First-principles data

formula; case; theory; remark; result
the gas-phase insertion Ni(tmeda)Cl2 + SiCl2 → Ni(SiCl3)(tmeda)Cl; tmeda: tetramethylethylenediamine; ωB97X-D3(BJ); -; "Ni-Cl distance (reacting bond in the first reactant) 2.21 Å; Ni-Cl Mayer bond order (reacting bond in the first reactant) 0.83; Hirshfeld charge on the Ni in the first reactant 0.28 e"
bimolecular gas-phase insertion step SiF2 + NiCl2 → Ni(SiClF2)Cl; -; ωB97X-D3(BJ); the bond is only partly broken in the product; "Ni-Cl distance (broken bond, in the product) 2.25 Å; Ni-Cl Mayer bond order (broken bond, in the product) 0.48; Ni-Si distance (new bond in the product) 2.05 Å; Ni-Si Mayer bond order (new bond in the product) 1.08; Si-Cl distance (new bond in the product) 2.15 Å; Si-Cl Mayer bond order (new bond in the product) 0.87"
product complex of the gas-phase ligand exchange NiCl2 + Al(N(CH3)2)3 → Ni(N(CH3)2)Cl + Al(N(CH3)2)2Cl; in the S = 1 spin state; ωB97X-V; -; "Ni-Cl distance (bond that the reaction breaks) 3.63 Å; Ni-Cl Mayer bond order (bond that the reaction breaks) 0.00; Al-N distance (bond that the reaction breaks) 1.93 Å; Al-N Mayer bond order (bond that the reaction breaks) 0.66; Ni-N distance (bond that the reaction forms) 2.00 Å; Ni-N Mayer bond order (bond that the reaction forms) 0.59"